Calculated properties

At the r²SCAN level, an O atom (bonded to 1 In, 1 Ga and 2 Zn; 2.59 Å from the defect) at an O vacancy holding one H (charge -1; as H on metal; the missing O was bonded to 2 In, 1 Ga and 1 Zn; nearest metals Zn at 1.9 Å, Ga at 2.0 Å, In at 2.6 Å, In at 2.8 Å and Ga at 3.2 Å) in low-density a-InGaZnO4 (ρ = 5.53 g/cm³) (remark: such values missed their lab check; a learned potential made the glass; metals trap two of the electrons, and in HSE06 such forms are almost never as stable as charge +1; the sign means little, as η is near 1) shows a quadrupole coupling C_Q of ¹⁷O of 3.23 MHz and a field-gradient asymmetry η of 0.95.

According to r²SCAN, an O atom (bonded to 3 Ga; 2.65 Å from the defect) at interstitial H (charge -1; as H on metal; nearest metals Ga at 1.5 Å, Ga at 2.2 Å, Ga at 2.8 Å, Ga at 3.1 Å and Ga at 3.7 Å) in amorphous ternary oxide containing indium and gallium in a mole ratio of 1 to 2 (remark: such values missed their lab check; a learned potential made the glass; usually not the lowest form at this charge; includes a lasting rearrangement of the glass) has a quadrupole coupling C_Q of ¹⁷O of 5.11 MHz and a field-gradient asymmetry η of 0.14.

At the LAK on r²SCAN geometries level, an O atom (bonded to 3 Ga at 1.81 to 1.98 Å) in amorphous In-Ga-Zn oxide (In:Ga:Zn = 1:4:1) (defect-free, quenched sample 1) (remark: such values missed their lab check; a learned potential made the glass; the sign means little, as η is near 1) shows a quadrupole coupling C_Q of ¹⁷O of 3.90 MHz.

According to r²SCAN, an O atom (bonded to 1 In and 2 Ga; 3.05 Å from the defect) at an O vacancy holding two H (charge +2; as one H on metal and a hydroxyl; the missing O was bonded to 1 In, 1 Ga and 2 Zn; nearest metals In at 2.0 Å, Zn at 2.2 Å, Zn at 2.4 Å, Ga at 2.6 Å and Zn at 3.5 Å) in amorphous In-Ga-Zn oxide (In:Ga:Zn = 1:1:2) (remark: such values missed their lab check; a learned potential made the glass; includes a lasting rearrangement of the glass) has a quadrupole coupling C_Q of ¹⁷O of 5.78 MHz and a field-gradient asymmetry η of 0.54.

At the LAK on r²SCAN geometries level, an O atom (neighbours Zn at 1.95 Å (which has 5 O), In at 2.05 Å (5 O), In at 2.05 Å (5 O); 2.61 Å from the defect) at an O vacancy holding one H (charge +1; as H on metal; the missing O was bonded to 3 In; nearest metals In at 2.0 Å, In at 2.3 Å, In at 2.5 Å, Zn at 3.6 Å and In at 3.7 Å) in amorphous mixed oxide of indium, gallium and zinc in the atomic proportions 3:1:2 (remark: such values missed their lab check; a learned potential made the glass) shows a quadrupole coupling C_Q of ¹⁷O of 3.87 MHz and a field-gradient asymmetry η of 0.14.

According to LAK on r²SCAN geometries, an O atom (bonded to 4 In at 2.17 to 2.26 Å) in amorphous mixed oxide of indium, gallium and zinc in the atomic proportions 2:1:1 (quenched structure 3, no defects) (remark: such values missed their lab check; a learned potential made the glass) has a quadrupole coupling C_Q of ¹⁷O of 2.35 MHz.

At the HSE06 on r²SCAN geometries level, an O atom (bonded to 3 In; 3.06 Å from the defect) at interstitial H (charge -1; as H on metal; nearest metals Zn at 1.7 Å, In at 1.9 Å, In at 2.9 Å, Zn at 3.1 Å and In at 3.5 Å) in amorphous mixed oxide of indium, gallium and zinc in the atomic proportions 5:1:3 (remark: such values missed their lab check; a learned potential made the glass; usually not the lowest form at this charge; includes a lasting rearrangement of the glass) shows a quadrupole coupling C_Q of ¹⁷O of 6.44 MHz.

At the LAK on r²SCAN geometries level, an O atom (bonded to 1 Ga and 3 Zn; 2.67 Å from the defect) at an O vacancy holding one H (charge +1; as H on metal; the missing O was bonded to 1 Ga and 2 Zn; nearest metals Ga at 1.9 Å, Zn at 2.0 Å, Zn at 2.6 Å, Zn at 2.8 Å and Zn at 2.9 Å) in amorphous ternary oxide containing gallium and zinc in a mole ratio of 1 to 5 (remark: such values missed their lab check; a learned potential made the glass; includes a lasting rearrangement of the glass) shows a quadrupole coupling C_Q of ¹⁷O of 2.37 MHz.

According to LAK on r²SCAN geometries, an O atom (bonded to 4 In and 1 Ga; 2.63 Å from the defect) at interstitial H (charge -1; as H on metal; nearest metals Ga at 1.7 Å, In at 1.7 Å, Ga at 2.6 Å, In at 2.9 Å and In at 3.4 Å) in amorphous ternary oxide containing indium and gallium in a mole ratio of 3 to 1 (remark: such values missed their lab check; a learned potential made the glass; usually not the lowest form at this charge; includes a lasting rearrangement of the glass) has a quadrupole coupling C_Q of ¹⁷O of 1.82 MHz.

According to r²SCAN with semicore states, an O atom (bonded to 2 In and 2 Zn at 1.98 to 2.13 Å) in amorphous In-Ga-Zn oxide (In:Ga:Zn = 4:2:3) (defect-free, quenched sample 4) (remark: such values missed their lab check; a learned potential made the glass) has a quadrupole coupling C_Q of ¹⁷O of 3.12 MHz.

According to r²SCAN, an O atom (bonded to 2 Ga and 1 Zn; 2.81 Å from the defect) at an O vacancy holding one H (charge +1; as H on metal; the missing O was bonded to 2 Ga and 1 Zn; nearest metals Ga at 2.0 Å, Ga at 2.0 Å, Zn at 2.9 Å, Ga at 3.2 Å and Ga at 3.3 Å) in amorphous mixed oxide of indium, gallium and zinc in the atomic proportions 1:3:2 (remark: such values missed their lab check; a learned potential made the glass) has a quadrupole coupling C_Q of ¹⁷O of 5.43 MHz and a field-gradient asymmetry η of 0.61.

At the LAK on r²SCAN geometries level, an O atom (bonded to 2 In and 2 Ga; 3.35 Å from the defect) at interstitial H (charge -1; as a hydroxyl; nearest metals Ga at 2.3 Å, In at 2.5 Å, In at 2.7 Å, In at 2.7 Å and In at 2.9 Å) in amorphous In-Ga oxide (In:Ga = 1:1) (remark: such values missed their lab check; a learned potential made the glass; metals trap two of the electrons, and in HSE06 such forms are almost never as stable as charge +1) shows a quadrupole coupling C_Q of ¹⁷O of -2.31 MHz.